First-principles data

compound; case; functional; remark; result
an N vacancy with added 2 F near the interface of Si3N4 on the polar faces of GaN; 1.4 Å into the amorphous Si3N4 from interface 2, the N face, (000-1), of GaN against Si3N4; HSE; "one site in one model; not checked against measurements"; "energy released on binding 2 free F atoms at constant charge +1 9.12 eV; energy released on binding 2 free F atoms at constant charge 0 9.30 eV; energy released on binding 2 free F atoms at constant charge -1 10.09 eV; binding energy relative to 2 free F atoms (positive if bound), Fermi level at the VBM of GaN 9.72 eV; dissociation energy into 2 free F atoms, Fermi level at midgap of GaN 9.12 eV; binding energy relative to 2 free F atoms (positive if bound), Fermi level at the CBM of GaN 10.09 eV"
O vacancy with added 2 F near the interface of SiO2 on Si0.75Ge0.25(001) strained to Si; depth in a-SiO2 = 5.6 Å, relative to interface 1; HSE; "one site in one model; its depth differs with its charge; not checked against measurements"; "energy released on binding 2 free F atoms at constant charge 0 11.06 eV; binding energy relative to 2 free F atoms (positive if bound), Fermi level at the VBM of Si0.75Ge0.25 11.06 eV; dissociation energy into 2 free F atoms, Fermi level at midgap of Si0.75Ge0.25 11.06 eV; binding energy relative to 2 free F atoms (positive if bound), Fermi level at the CBM of Si0.75Ge0.25 11.06 eV"